First-principles data

Calculations on ZnSeO$_{3}$ (space group R$\bar{3}$) with DD-r²SCANH with spin-orbit coupling yield a calculated energy band gap of 6.1 eV. Calculations on U$_{2}$MoO$_{7}$(PO$_{4}$) (space group I$\bar{4}$m2) with DFT-r2SCAN yield a mean atomic volume of 20 Å3/atom.